Computed values

C in Fd-3m, substitutional Os, q = +1, S = 1/2, near-D2d symmetry; PBEsol on HSE06 geometries (remark: not a gapped ground state in this method); sum of C atomic spin populations: 0.54 electrons; sum of Os atomic spin populations: 0.46 electrons